{"compound": "AsGa", "space_group": "F-43m", "system": "Sb_As substitutional defect at a 30° Shockley partial with Ga core, Burgers vector 1/6⟨112⟩, line along ⟨110⟩, glide plane (111), core structure: glide set, with its core atoms paired along the line, one defect per 16.0 Å of line", "method": "HSE06 on r2SCAN geometries", "remark": "the same calculation in r2SCAN missed its lab check in Si", "dislocation binding energy of the defect with charge 0, positive if attractive [eV]": 0.24}
{"compound": "CSi", "space_group": "F-43m", "system": "B_Si at the Si core of the 90° Shockley partial dislocation, Burgers vector 1/6⟨112⟩, line along ⟨110⟩, glide plane (111), core structure: glide set, with the double-period reconstruction, one defect per 12.3 Å of line", "method": "DFT (r2SCAN)", "remark": "this method missed its lab check in Si", "binding energy to the dislocation (positive = attractive) at a Fermi level 0.52 eV above the VBM [eV]": 2.50, "binding energy to the dislocation (positive = attractive) at a Fermi level 1.72 eV above the VBM [eV]": 0.68}
{"compound": "AlAs", "space_group": "F-43m", "system": "S_As at the As core of the 90° Shockley partial dislocation, Burgers vector 1/6⟨112⟩, line along ⟨110⟩, glide plane (111), core structure: glide set, with the double-period reconstruction, one defect per 16.1 Å of line", "method": "HSE06 on r2SCAN geometries", "remark": "the same calculation in r2SCAN missed its lab check in Si; includes the potential of a charged line, which depends on the cell", "binding energy to the dislocation (positive = attractive) at a Fermi level 0.77 eV above the VBM [eV]": 0.29, "binding energy to the dislocation (positive = attractive) at a Fermi level 1.45 eV above the VBM [eV]": 2.22}
{"compound": "GaN", "space_group": "P63mc", "system": "Mn substituting for Ga at an a-type threading edge dislocation (TED), Burgers vector 1/3⟨11-20⟩, line along [0001], glide plane (1-100), core structure: 8 ring, one defect per 10.4 Å of line", "method": "HSE06 on r2SCAN geometries", "remark": "the same calculation in r2SCAN missed its lab check in Si; the clean core has a lower form, which was corrected for", "binding energy to the dislocation (positive = attractive) at a Fermi level 0.65 eV above the VBM [eV]": 1.85, "binding energy to the dislocation (positive = attractive) at a Fermi level 2.84 eV above the VBM [eV]": 1.38}
{"compound": "InP", "space_group": "F-43m", "system": "Sb_P substitutional defect at a 90° Shockley partial with In core, Burgers vector 1/6⟨112⟩, line along ⟨110⟩, glide plane (111), core structure: glide set, with the double-period reconstruction, one defect per 16.7 Å of line", "method": "DFT (r2SCAN)", "remark": "this method missed its lab check in Si; the core shifts or is rebuilt, so it depends on the defects' spacing; includes the potential of a charged line, which depends on the cell", "binding energy to the dislocation, positive if they attract, Fermi level 64% of the way up the gap, charge +2 at the core and 0 in the bulk [eV]": 0.56}
{"compound": "SZn", "space_group": "F-43m", "system": "O_S at the perfect screw dislocation, Burgers vector 1/2⟨110⟩, line along ⟨110⟩, core structure: shuffle set, in the middle of a six-membered ring, one defect per 15.2 Å of line", "method": "HSE06 on r2SCAN geometries", "remark": "the same calculation in r2SCAN missed its lab check in Si; the core shifts or is rebuilt, so it depends on the defects' spacing", "dislocation binding energy of the defect with charge 0, positive if attractive [eV]": 0.34}
{"compound": "Si", "space_group": "Fd-3m", "system": "Te on Si's site at the perfect 60° dislocation, Burgers vector 1/2⟨110⟩, line along ⟨110⟩, glide plane (111), core structure: glide set, with a 5/7 ring and its core atoms paired along the line, one defect per 15.4 Å of line", "method": "HSE06 on r2SCAN geometries", "remark": "the same calculation in r2SCAN missed its lab check", "binding energy to the dislocation (positive = attractive) at a Fermi level 0.23 eV above the VBM [eV]": 0.45, "binding energy to the dislocation (positive = attractive) at a Fermi level 0.73 eV above the VBM [eV]": 0.97}
{"compound": "CdTe", "space_group": "F-43m", "system": "Al on Cd's site at the Te core of the Frank partial of interstitial type, partial with b = 1/3⟨111⟩ bounding a (111) stacking fault, ξ ∥ ⟨110⟩, lowest-energy core of those found, 1 defect per 18.5 Å of line length", "method": "DFT (r2SCAN)", "remark": "this method missed its lab check in Si; includes the potential of a charged line, which depends on the cell", "binding energy to the dislocation (positive = attractive) at a Fermi level 0.27 eV above the VBM [eV]": 0.39, "binding energy to the dislocation (positive = attractive) at a Fermi level 1.13 eV above the VBM [eV]": 1.04}
{"compound": "C", "space_group": "Fd-3m", "system": "C vacancy at the Frank partial of interstitial type, Burgers vector 1/3⟨111⟩, line along ⟨110⟩, fault plane (111), core structure: 5/7 ring, with every atom fourfold, one defect per 10.1 Å of line", "method": "DFT (r2SCAN)", "remark": "this method missed its lab check in Si", "binding energy to the dislocation (positive = attractive) at a Fermi level 0.14 eV above the VBM [eV]": 6.36, "binding energy to the dislocation (positive = attractive) at a Fermi level 3.3 eV above the VBM [eV]": 5.43}
{"compound": "ZnO", "space_group": "P63mc", "system": "interstitial Cu at the threading edge (a-type) dislocation, Burgers vector 1/3⟨11-20⟩, line along [0001], glide plane (1-100), core structure: 8 ring, one defect per 10.4 Å of line", "method": "dielectric-dependent r2SCAN hybrid on r2SCAN geometries", "remark": "the same calculation in r2SCAN missed its lab check in Si", "dislocation binding energy of the defect with charge +1, positive if attractive [eV]": 1.95}
{"compound": "W", "space_group": "Im-3m", "system": "Pd on W's site at the ⟨100⟩ edge dislocation, Burgers vector ⟨100⟩, line along ⟨011⟩, glide plane (011), one defect per 8.9 Å of line", "method": "DFT (PBEsol)", "remark": "the same calculation in r2SCAN missed its lab check", "dislocation binding energy Eb (Eb > 0 means attraction) [eV]": 1.72}
{"compound": "GaSb", "space_group": "F-43m", "system": "Te_Sb at the Sb core of the 90° Shockley partial dislocation, Burgers vector 1/6⟨112⟩, line along ⟨110⟩, glide plane (111), core structure: glide set, with the double-period reconstruction, one defect per 17.3 Å of line", "method": "dielectric-dependent r2SCAN hybrid on r2SCAN geometries", "remark": "the same calculation in r2SCAN missed its lab check in Si; includes the potential of a charged line, which depends on the cell; an electronic state is unsure", "defect–dislocation binding energy at midgap EF, q = -1 at the core and q = +1 in the bulk, positive for attraction [eV]": 0.62}
{"compound": "GaP", "space_group": "F-43m", "system": "S on P's site at the Ga core of the Lomer edge dislocation, Burgers vector 1/2⟨110⟩, line along ⟨110⟩, glide plane (001), core structure: 5/7 ring, one defect per 15.4 Å of line", "method": "DFT (r2SCAN)", "remark": "this method missed its lab check in Si; includes the potential of a charged line, which depends on the cell; the crystal between the cell's cores is strongly sheared", "dislocation binding energy of the defect with charge +1, positive if attractive [eV]": 0.98}
{"compound": "Mo", "space_group": "Im-3m", "system": "Rh substituting for Mo at a ⟨100⟩ edge dislocation, b = ⟨100⟩, ξ ∥ ⟨011⟩, (011) glide plane, defect repeated periodically every 8.9 Å along the line", "method": "RPBE on PBEsol geometries", "remark": "the same calculation in r2SCAN missed its lab check in other metals", "dislocation binding energy Eb (Eb > 0 means attraction) [eV]": 1.33}
{"compound": "AlSb", "space_group": "F-43m", "system": "Ga on Al's site at the Sb core of the 30° Shockley partial, Burgers vector 1/6⟨112⟩, line along ⟨110⟩, glide plane (111), core structure: glide set, with its core atoms paired along the line, one defect per 17.5 Å of line", "method": "HSE06 on r2SCAN geometries", "remark": "the same calculation in r2SCAN missed its lab check in Si", "binding energy to the dislocation (positive = attractive) at a Fermi level 0.14 eV above the VBM [eV]": 0.02, "binding energy to the dislocation (positive = attractive) at a Fermi level 1.01 eV above the VBM [eV]": 0.02}
{"compound": "AlP", "space_group": "F-43m", "system": "Mg on Al's site at the Al core of the 30° Shockley partial, Burgers vector 1/6⟨112⟩, line along ⟨110⟩, glide plane (111), core structure: glide set, with its core atoms paired along the line, one defect per 15.5 Å of line", "method": "HSE06 on r2SCAN geometries", "remark": "the same calculation in r2SCAN missed its lab check in Si; includes the potential of a charged line, which depends on the cell", "binding energy to the dislocation (positive = attractive) at a Fermi level 1.21 eV above the VBM [eV]": 1.17, "binding energy to the dislocation (positive = attractive) at a Fermi level 2.28 eV above the VBM [eV]": 0.18}